DFT results

Formula, System, Functional, Zero-phonon line (ZPL) for electron capture at q = 0 [eV], Relaxation energy for electron capture in charge state 0 [eV], avg. phonon energy (e⁻ capture at q = 0) [meV], Lower bound on the Huang–Rhys factor S for electron capture in charge state 0, Classical barrier for nonradiative electron capture in the 0 charge state [eV], "Free-to-bound emission peak (radiative electron capture, initial q = 0) [eV]"
zircon-type HfSiO4, N incorporated on the O sublattice (N_O), r2SCAN with HSE06 band edges, 4.64, 1.13, 70, 16.2, 2.70, 3.50